Li₅N₄Rh (P4/m, tetragonal)
functional: r2SCAN
density: 3.89 g/cm³
energy above competing phases: 64 meV/atom
cohesive energy: 3.56 eV/atom
states at Fermi level: 0.24 per eV per atom

boron nitride (P4₂/mmc, tetragonal)
functional: r2SCAN
density: 1.91 g/cm³
cohesive energy: 5.46 eV/atom
states at Fermi level: 0.269 per eV per atom
measured: BN (phase not stated): density = 2.27 g/cm³ (ceramic), cohesive energy = 6.669 eV per atom (atomization enthalpy at 298 K)

BaCd₂P₂ (P-3m1, trigonal)
functional: r2SCAN
density: 5.48 g/cm³
energy above competing phases: -85 meV/atom
cohesive energy: 2.95 eV/atom

Al₄CoO₈Zn (F-43m, cubic)
functional: r2SCAN+U
density: 4.51 g/cm³
energy above competing phases: 1 meV/atom